Calculated properties

Q: What does ωB97M-V/SMD//B3LYP-D4 with no outer waters give for aqueous-phase [Pt(C2H4NO2)(OH)3(H2O)] (octahedral, singlet, ligand bound by 1 amine N and 1 carboxyl O; ligand, in any protonation state: glycinate)?
A: The Pt-O(carboxyl) bond order (Wiberg) is 0.35, the Wiberg bond index (WBI) for Pt–N(amine) is 0.40, the lowest Pt–OH Wiberg bond index is 0.50, the max. WBI(Pt–OH) is 0.61 and the Pt–O(water) Wiberg bond order is 0.27.